With RPBE//r²SCAN+rVV10, we obtain for the etch step HBr(g) → Br (on 1 Al) + H (on 1 O), with the surface's O-Al and O-Al parted (HBr splitting its H-Br bond, starting over Al and O) on a-Al2O3 (7.2 F/nm²) (periodic slab with a lateral area of 1.11 nm²) (remark: not checked against measurements; one patch of a glass that a learned potential made; other bonds change too; the surface is metastable, as it has a lower form) an energy of the same dissociation from the separated reactants to its lowest product found, which may be bonded otherwise than in the equation of -0.43 eV.
Calculations on Si diffusion along the coincident-site Rh(111)/SiO2(0001) heterointerface (O-terminated α-quartz SiO2) (lattices matched 13:4 by surface cells, in-plane rotation 13.9°, SiO2 lattice strained to fit by -1.5% and -1.5%) with DFT (PBEsol) (remark: the same calculation in r2SCAN missed its lab check; an idealized interface; metastable, as the host can rebuild around the defect) yield a ΔE_int for Si (interstitial or interstitialcy, relative to the most stable Si state there) of 1.60 eV.
With r²SCAN with HSE06 band edges, we obtain for Mn on B's site in Al7BN8 (Cm) (an ordered alloy, in the growth that favours it most, with chemical potentials relative to the elements of -0.43 eV for Mn and -1.72 eV for B) (remark: the host itself is unstable; the chemical potentials are unsure; not checked against measurements) a ΔE_f(q = +2) with the Fermi energy at the VBM of -3.44 eV, a ΔE_f(q = +1) with the Fermi energy at the VBM of -2.57 eV, a ΔE_f(q = 0) with the Fermi energy at the VBM of -1.18 eV, a ΔE_f(q = -1) with the Fermi energy at the VBM of 1.12 eV, a ΔE_f(q = -2) with the Fermi energy at the VBM of 6.52 eV and a ΔE_f(q = -3) with the Fermi energy at the VBM of 11.86 eV.
With RPBE, we obtain for V_Si on Si-terminated C11b MoSi2(112) (top atoms rearranged into the most stable geometry found in the bulk-terminated surface cell) (remark: not checked against measurements; may depend on the cell's size; this form of the face wouldn't be stable in equilibrium; may not be converged with the cell's size) an E_f^eff at 300 °C (relative to stoichiometric bulk) of 0.79 eV.
With harmonic transition-state theory on r²SCAN+rVV10//rev-vdW-DF2, we obtain for the reaction Ru(Me-amd)2(CO)2* → Ru(Me-amd)(CO)2* + Me-amd* on Ru(0001) precovered with 3.8 NH per nm² (1.59 nm² cell, Me-amd: N,N'-dimethylacetamidinate) (remark: the same calculation in rev-vdW-DF2 missed its lab check on clean surfaces' barriers; the barrier may be far too high, as the path may not begin at the reactant's lowest pose; DFT didn't follow the whole path; may be too fast, as any rise to the separated fragments isn't counted) a 200 °C forward rate constant, log10(k/s⁻¹) of 7.3, a 300 °C forward rate constant, log10(k/s⁻¹) of 8.5, a 400 °C forward rate constant, log10(k/s⁻¹) of 9.4 and a log10 of the reactive uptake coefficient at 300 °C, excluding site blocking by the layer of 0.0.
Calculations on a free-standing 1.5 nm thick (100) film of Nb3Al (Pm-3n) (11 atomic layers, both faces Al/Nb-terminated) with DFT (r2SCAN) (remark: magnetic here, unlike the bulk, perhaps spuriously; functionals differ widely on its moments) yield a largest local magnetic moment on any atom of 0.15 μB, a minimum local magnetic moment (negative if antiparallel to the largest) of -0.05 μB and a net magnetic moment per 23-atom cell (sum of atomic moments) of 0.15 μB.
Calculations on diffusion of Re along the Ru(0001)–TiN(111) coincidence boundary, TiN being Ti-terminated (lattices matched 16:13 by surface cells, in-plane rotation 13.9°, TiN lattice strained to fit by 0.3% and 0.3%) with DFT (r2SCAN) (remark: this method missed its lab check; an idealized interface) yield a vacancy-mediated migration barrier of substitutional Re on Ru sites along [2-1-10], as an Re–vacancy pair of 2.82 eV and a vacancy-mediated migration barrier of substitutional Re on Ru sites along [01-10], as an Re–vacancy pair of 2.82 eV.
With optB88-vdW//rev-vdW-DF2, we obtain for the reaction Ru(chd)(CO)3* → Ru(CO)3* + chd* on Al-terminated RuAl(100) precovered with 6.2 CH3 per nm² (1.61 nm² cell, chd: 1,3-cyclohexadiene) (remark: the same calculation in rev-vdW-DF2 missed its lab check on clean surfaces' barriers; the clean surface's value is doubtful; DFT didn't follow the whole path; it binds differently on the clean surface) an E_TS(covered) − E_TS(clean), both relative to the gas phase of 0.68 eV.